Calculated properties

DFT-r2SCAN predicts that Zr_Ba in tetragonal barium titanium oxide (remark: the perfect host is probably unstable at 0 K) has a Bader charge on Zr for defect charge state q = +2 of 2.61 e.

DFT-r2SCAN gives Zr_W in tungstic oxide [P21/c] (remark: this charge state isn't settled) a Bader charge on Zr for defect charge state q = +2 of 2.69 e, a Bader charge on Zr for defect charge state q = +1 of 2.69 e and a Bader charge on Zr for defect charge state q = -2 of 2.72 e.

r2SCAN+rVV10 gives Zr_As in arsenic(III) selenide [C2/m] (4i site, CN = 6 (Se), mean d = 2.68 Å) a Bader charge on Zr for defect charge state q = +1 of 2.01 e and a Bader charge on Zr for defect charge state q = -1 of 1.95 e.

DFT-r2SCAN gives Zr on Zn's site in ZnInGaO4 [R3m] a Bader charge on Zr for defect charge state q = +2 of 2.59 e.

DFT-r2SCAN gives Zr_Ge in zinc-blende Ge0.5Si0.5 a Bader charge on Zr for defect charge state q = 0 of 1.38 e.

r2SCAN+rVV10 predicts that a top Zr atom (originally bonded to 6 F) carrying 1 Cl (the surface has 1 F fewer) on amorphous ZrF4 (1.39 nm² surface cell) (remark: one site of one small amorphous model) has a Bader net atomic charge (NAC) of Zr of 2.79 e, an outward shift of the Zr atom of 0.00 angstrom, a minimum Zr-surface bond length of 2.02 angstrom and a number of surface bonds retained by the Zr atom of 5.

r2SCAN+rVV10 predicts that the added Zr atom (originally bonded to 6 F) carrying 1 Cl (the surface has 1 F fewer) on β-ZrF4(100) with one added ZrF4 unit (1.54 nm² surface cell) has a Bader net atomic charge (NAC) of Zr of 2.77 e, an outward shift of the Zr atom of 0.00 angstrom, a minimum Zr-surface bond length of 2.09 angstrom and a number of surface bonds retained by the Zr atom of 4.

r2SCAN+rVV10 predicts that a top Zr atom (originally bonded to already come out onto the surface, 6.4 Å from its site, and has 6 F) carrying 2 Me2amd (the surface has 2 F fewer; Me2amd = N,N'-dimethylacetamidinate) on fluorinated monoclinic ZrO2(-111) surface at a F coverage of 18.0 nm⁻² (after surface restructuring, in a cell of 1.33 nm²) (remark: includes a rearrangement of the surface; the surface has many rebuilt forms, and lower ones may exist; the surface is metastable, as it has a lower form) has a Bader net atomic charge (NAC) of Zr of 2.63 e, a total ligand charge from Bader analysis of -0.89 e, an outward shift of the Zr atom of -0.30 angstrom, a minimum Zr-surface bond length of 2.17 angstrom and a number of surface bonds retained by the Zr atom of 3.

r2SCAN+rVV10 predicts that Zr_Ga in gallium(III) antimonide (remark: this charge state isn't settled) has a Bader charge on Zr for defect charge state q = -1 of 1.30 e.